Calculated properties

r2SCAN run on Ga6 Ir4 Y1, (001)-oriented film, ~9 Å thick, indexed on the ordered crystal's axes, outermost Ga replaced by Cd finished: WF = 4.0 eV
TM run on monoclinic Cl2 Co1 S2 (C2/m, no. 12) finished: theoretical minimum direct band gap = 0.792 eV
r2SCAN+SOC run on tetragonal Ga9 Sc1 Y2 (P4/mmm, no. 123), neutral interstitial yttrium, 24-atom cell, chemical potentials of the pure elements (remark: doubtful: it includes the strain energy of another functional's geometry) finished: energy of formation = 1.4 eV
vdW-DF3-opt2 run on cubic Mo1 V1 (Fd-3m, no. 227), neutral molybdenum vacancy, 32 atoms/cell finished: electronic DOS in a window of about ±0.4 eV centered on the Fermi energy = 1.004 states/eV per atom
PBEsol run on trigonal Co8 Nb2 Ta1 W1 (P3m1, no. 156), neutral niobium vacancy (next to 12 Co, 1 Nb and 3 Ta), 36-atom cell, chemical potentials of the pure elements (remark: doubtful: the cells may be in different spin or electronic states, so their differences needn't come from the stated change) finished: energy of formation = 2.9 eV
HISS run on trigonal ordered Cs0.5K0.5CdSb (P-3m1, no. 164), (11-20) slab, 9.6 Å thick layer finished: theoretical minimum direct band gap = 1.576 eV
HSE06 run on monoclinic Pb1 S1 Se1 Sn1 (P21/m, no. 11), selenium-site bromine, 1 out of 8 (remark: doubtful: the cells may differ in a second way, such as a distortion that only some of them made, so their differences needn't come from the stated change) finished: theoretical widest DOS gap near the Fermi level EF = 0.511 eV, theoretical energy gap between occupied and unoccupied states = 0.000 eV
PBEsol run on rocksalt indium monoarsenide (Fm-3m, no. 225) finished: lattice parameter a = 5.648 angstrom
rev-vdW-DF2 run on rhombohedral Al1 In2 O6 Sc1 (R3, no. 146), neutral indium-on-aluminum antisite, 40-atom cell, chemical potentials of the pure elements (remark: doubtful: it includes the strain energy of another functional's geometry) finished: energy of formation = 4.4 eV
r2SCAN run on orthorhombic GST-124 (GeSb2Te4) (Pbam, no. 55), nanosheet, 1-layer finished: theoretical bandgap = 0.5 eV
HSE06 run on tetragonal Ir1 Ni2 (I4/mmm, no. 139), (001) slab, 20.6 Å thick layer finished: electronic DOS in a window of about ±0.2 eV centered on the Fermi energy = 0.983 states/eV per atom
HSE12s run on orthorhombic Ga2 Ir1 La5 (Pbam, no. 55), (100) slab, 19.8 Å thick layer finished: electronic DOS in a window of about ±0.2 eV centered on the Fermi energy = 0.831 states/eV per atom
HSE03 run on tetragonal In1 Mg6 Sn1 (P4/mmm, no. 123) (remark: doubtful) finished: electronic DOS in a window of about ±0.4 eV centered on the Fermi energy = 0.400 states/eV per atom
MS0 run on cubic C6 Cr23 (Fm-3m, no. 225), chromium-site lutetium (3-fold site), 1 out of 23 finished: electronic DOS in a window of about ±0.4 eV centered on the Fermi energy = 0.699 states/eV per atom
PBEsol run on monoclinic trilithium tantalate (Li3TaO4) (C2/m, no. 12), neutral tantalum vacancy, 48 atoms/cell finished: net μ_spin per cell = 5 μ_B, maximum site-projected spin moment = 0.925 μ_B
PET-OMat-S (machine-learned potential) run on orthorhombic Cu1 Fe1 Sb2 Te2 (Pmc21, no. 26) (remark: not the ground state) finished: formation energy per atom = 0.1 eV/atom